compound & symmetry & case & functional & remark & result \\
\hline
rhombohedral In₃GaSe₂S₂ & R3m & at 4.5 GPa & r²SCAN+rVV10 & - & volume 24.0 Å³ per atom \\
Sn2Pt2S6TeSe & Cm & - & HSE06+D3(BJ) & doubtful & mean electron mass 0.60 electron masses \\